Within PET-OMAD-S (machine-learned potential), MgPbSe₂ (space group P3̄m1, No. 164) is found to have a Voigt–Reuss–Hill shear modulus of 28.52 GPa, an E_Hill of 72.85 GPa, a c11 of 84.21 GPa, a c12 of 35.92 GPa, a c13 of 34.29 GPa and a c33 of 116.8 GPa.

Within CHGNet 0.3.0 (machine-learned potential), L21 MnCo₂Al ((111) biaxial strain, ε = -1.2%) (remark: without LO-TO splitting) is found to have an ω_max(Γ) of 308 cm^-1.

Within MACE-MPA-0 (machine-learned potential), CaB2SnO6 (space group R-3c) (remark: without LO-TO splitting) is found to have an ω_max(Γ) of 1187 cm^-1.

Within HSE06, K₂CaSnO₄ (space group P2/m, No. 10) is found to have a theoretical bandgap of 3.70 eV.

Au₂InSi₃ (space group P4̄m2, No. 115) was studied in r2SCAN, where its atomic volume equals 19.5 Å3/atom.

TiZrGeSe6 (space group R3) was studied in r2SCAN+rVV10, where its atomic volume equals 23.9 Å3/atom.

YVOSe₂ (space group C2/m, No. 12) (under 10 GPa) was studied in PBEsol, where its magnetization M equals 0.39 μB per atom.

Within r2SCAN+D3(BJ), AlBiSe (space group P2₁/m, No. 11) (uniaxial strain ∥ [010]: +2.4%) is found to have an atomic volume of 30.1 Å3/atom.

Zn4As2IBr (space group I-4) (-1.6% biaxial strain in the (100) plane) was studied in PBEsol (remark: without LO-TO splitting), where its ω_max(Γ) equals 296 cm^-1.

Within PBEsol, Ta₂Nb₃WC₆ (space group P3m1, No. 156) is found to have a c33 of 572.8 GPa, a c44 of 269.1 GPa, an isotropic Poisson ratio (VRH) of 0.234, a longitudinal wave speed c_L in a polycrystal of 7.441 km s⁻¹, a polycrystalline transverse sound velocity of 4.387 km s⁻¹ and a Θ_D (elastic) of 653.7 K.

Within r2SCAN, SrCuGe (space group P63/mmc) is found to have an atomic volume of 23.4 Å3/atom.

Within PBEsol, Mg₃NiO₄ (space group Pm3̄m, No. 221) is found to have a magnetization M of 0.00 μB per atom.